Simulation summary

Compound  Space group  Functional  Density of states at the Fermi energy [per eV per atom]
In3Te  Imma  r2SCAN+rVV10  0.36
MoRhPdPt  P4mm  r2SCAN  0.77
HfNiIrGa  I-4m2  r2SCAN  0.33
Ba3Ag2In4  C2/m  r2SCAN  0.68